First-principles data

Task: estimate the r²SCAN+rVV10 result for Mg5Rh2Pt [Pbam].
Answer: average DOS within approximately ±0.4 eV of the Fermi level 0.376 states/eV per atom

Task: estimate the HSE06 hybrid DFT result for W_Ta (site 1 of 2) in Ta3Nb4 [I4/mmm] (1 in 15).
Answer: average DOS within approximately ±0.4 eV of the Fermi level 1.114 states/eV per atom

Task: estimate the DFT-LDA result for a neutral Mo vacancy in W3Mo [C2/m] (32-atom cell).
Answer: average DOS within approximately ±0.4 eV of the Fermi level 0.536 states/eV per atom

Q: What does r²SCAN+rVV10 give for NbRh [P4/mmm]?
A: The average DOS within approximately ±0.4 eV of the Fermi level is 0.834 states/eV per atom.

Task: estimate the HSE06 hybrid DFT result for a neutral Fe vacancy in Fe4AlSi3 [P4/mmm] (32-atom cell).
Answer: average DOS within approximately ±0.4 eV of the Fermi level 0.209 states/eV per atom

Q: What does SOGGA give for Li substituting for Pd in Nb2Pd4InGa [Pmmm] (1 in 16)?
A: The average DOS within approximately ±0.4 eV of the Fermi level is 0.651 states/eV per atom.

Task: estimate the r2SCAN meta-GGA result for neutral Vac_Pd (next to 3 Au and 9 Pd) in ZrPd6Au2 [C2/m] (36-atom cell).
Answer: average DOS within approximately ±0.4 eV of the Fermi level 0.501 states/eV per atom

Q: What does DFT-LDA give for neutral O_i in ordered Hf0.5Zr0.5Ga [C2] (32-atom cell)?
A: The average DOS within approximately ±0.4 eV of the Fermi level is 0.520 states/eV per atom.

Task: estimate the HSE06 hybrid DFT result for neutral Sb_Te in USbTe [P4/nmm] (24-atom cell).
Answer: average DOS within approximately ±0.4 eV of the Fermi level 0.346 states/eV per atom, spin polarisation of the electronic states near the Fermi level 42.42 %, net spin magnetic moment per cell 20.02 Bohr magnetons and largest atomic spin magnetic moment 2.668 Bohr magnetons

Task: estimate the r²SCAN-L result for Ru3Ir [P-6m2].
Answer: average DOS within approximately ±0.4 eV of the Fermi level 0.869 states/eV per atom

Task: estimate the r2SCAN meta-GGA result for Ti5ZnAl2 [C2/m].
Answer: average DOS within approximately ±0.4 eV of the Fermi level 0.928 states/eV per atom

Task: estimate the DFT-LDA result for S_Se (site 1 of 2) in 3R-niobium diselenide (1 in 32) (remark: doubtful: the cells may differ in a second way, such as a distortion that only some of them made, so their differences needn't come from the stated change).
Answer: average DOS within approximately ±0.4 eV of the Fermi level 0.691 states/eV per atom